First-principles data

HSE06 on r2SCAN geometries gives an H atom (neighbours Zn at 1.63 Å (which has 3 O), Ga at 1.90 Å (4 O); nearest O at 2.46 and 2.55 Å) at interstitial H (charge -1; as H on metal; nearest metals Zn at 1.6 Å, Ga at 1.9 Å, Zn at 2.7 Å, Zn at 3.0 Å and Zn at 3.6 Å) in amorphous InGaZnO4 (remark: such values missed their lab check, which had only other elements; a learned potential made the glass; usually not the lowest form at this charge) a C_Q(²H) of 0.060 MHz and an electric-field-gradient (EFG) asymmetry η of 0.40.